Calculated properties

r2SCAN ΔSCF on r2SCAN+rVV10 geometries gives a surface Ti atom (bonded to 5 N, and to N of the adsorbate; level with the adsorbate-free surface's top heavy atom) beside intact adsorbed Sn(NMe2)4 on bare, unpassivated (100) TiN (adsorption density 0.86 nm⁻²) (remark: its lab check passed, but had no case like this; its calibration, in a metal, may not carry over; at best metastable, as a reacted form is lower) a Ti 2p3/2 core-level binding energy (CLBE, Fermi-level reference, aligned to one measured peak) of 454.93 eV.
r2SCAN ΔSCF on r2SCAN+rVV10 geometries gives a surface Ti atom (bonded to 6 O; 1.5 Å below the adsorbate-free surface's top heavy atom) beside intact adsorbed HfI4 on OH-terminated anatase TiO$_{2}$(001) (4.7 terminal OH nm⁻²) (adsorption density 0.78 nm⁻²) (remark: its lab check passed, but had no case like this; the real surface's full reconstruction is left out; its calibration, in a metal, may not carry over; less sure, as electrons probably drifted into a level that the hole pulls down; less sure for a transition metal in a compound) a Ti 2p3/2 core ionization energy (relative to the vacuum level of the surface with no adsorbate, calibrated using one experimental peak) of 463.64 eV.